DFT results

Q: What does HSE give for Ba8CaSe3Te6 [P31m]?
A: The V/N is 40.0 Å^3/atom.

Task: estimate the SG4 result for tantalum-site bismuth in Ta$_2$NbMoSe$_8$ [P$\bar{6}$m2] (x_Bi = 16.7%).
Answer: electronic DOS in a window of about ±0.4 eV centered on the Fermi energy 0.494 states/eV per atom

Task: estimate the r²SCAN result for a neutral Sr vacancy (next to 4 Au and 8 Zn) in Sr2AuZn3 [Fmmm] (36-atom cell, from the pure elements).
Answer: formation enthalpy 2.90 eV

Q: What does HSEsol+SOC give for the (110) surface plane of germanium ditelluride (GeTe$_2$) [I$\bar{4}$2d] (t$_{film}$ = 16.4 Å)?
A: The calculated smallest valence-to-conduction band gap at the same k-point is 0.698 eV.

Q: What does HSEsol give for a free-standing 2D crystal of MnFeS$_2$ [P$\bar{4}$m2] (1-layer slab) (remark: doubtful)?
A: The WF is 5.58 eV.

Q: What does vdW-DF-cx give for YHf$_5$N$_6$ [C2/m]?
A: The electronic DOS in a window of about ±0.4 eV centered on the Fermi energy is 0.268 states/eV per atom.

Q: What does HSE give for boron-site chlorine in iridium monoboride (IrB) [P$\bar{6}$m2] (site fraction 1/18)?
A: The energy of substitution is 3.81 eV.

Q: What does PET-OMat-S (machine-learned potential) give for ZnLaSn [I4/mmm]?
A: The Voigt–Reuss–Hill shear modulus is 28.56 GPa, the VRH-averaged elastic modulus E is 73.05 GPa, the Poisson's ratio ν$_H$ in the Hill approximation is 0.279, the longitudinal wave speed c$_L$ in a polycrystal is 3.733 km s⁻¹, the transverse elastic wave velocity in the polycrystal is 2.067 km s⁻¹ and the elastic-constant Debye temperature T$_D$ is 229.3 K.